DFT results

Crystal, Space group, Case, Functional, Result
HgZn4Te5, R3m, +3% uniaxial strain along [1-100], r2SCAN+D4, energy relative to the unstrained structure 4.844 meV per atom; uniaxial stress (tension positive) 1.773 GPa
monoclinic ordered AlSi₀.₂₅Ge₀.₇₅P, Cm, under biaxial strain of -2% in the (001) plane, DFT-r2SCAN, energy relative to the unstrained structure 10.17 meV per atom; mean in-plane stress (negative in compression) -3.938 GPa
tetragonal CuAg₃Cl₄, I4̄2m, "(100) in-plane biaxial strain of +3.6%, no out-of-plane cell relaxation", MACE-MPA-0 (machine-learned potential), energy relative to the unstrained structure 13.77 meV per atom; mean in-plane stress (negative in compression) 2.199 GPa
tetragonal ordered MgS₀.₅Se₀.₅, P4̄m2, +1.2% axial strain in the [001] direction, DFT-r2SCAN, energy relative to the unstrained structure 0.324 meV per atom; uniaxial stress (tension positive) 0.379 GPa
trigonal selenium, P3₁21, under biaxial strain of -1% in the (101̄0) plane, r2SCAN+D3(BJ), energy relative to the unstrained structure 0.803 meV per atom; mean in-plane stress (negative in compression) -0.468 GPa
Ba2BiSbO6, C2/m, +2% uniaxial strain along [100], DFT-PBEsol, energy relative to the unstrained structure 3.016 meV per atom; uniaxial stress (tension positive) 3.083 GPa
tetragonal PdNb₂, I4/mcm, under biaxial strain of -0.8% in the (001) plane, MACE-MPA-0 (machine-learned potential), energy relative to the unstrained structure 2.256 meV per atom; mean in-plane stress (negative in compression) -2.582 GPa
SrMg2Bi2, I4/mmm, +2% biaxial strain in the (001) plane, DFT-HSE06, energy relative to the unstrained structure 5.812 meV per atom; mean in-plane stress (negative in compression) 1.443 GPa
trigonal AlBP₂, P3m1, +2% axial strain in the [112̄0] direction, PBEsol+D3(BJ), energy relative to the unstrained structure 3.376 meV per atom; uniaxial stress (tension positive) 3.569 GPa
cristobalite-type aluminum phosphate, I4̄, +2.25% axial strain in the [100] direction, PET-MAD-S 1.6 (machine-learned potential), energy relative to the unstrained structure 1.512 meV per atom; uniaxial stress (tension positive) 1.361 GPa
rhombohedral ordered Mg₀.₂Cd₀.₈S₀.₄Se₀.₆, R3m, "uniaxially strained by -4.5% along [0001], zero transverse strain", Hartree-Fock, energy relative to the unstrained structure 17.12 meV per atom; uniaxial stress (tension positive) -4.258 GPa
A15 AuV₃, Pm3̄n, under biaxial strain of +2.4% in the (001) plane, r2SCAN+SOC, energy relative to the unstrained structure 20.59 meV per atom; mean in-plane stress (negative in compression) 9.265 GPa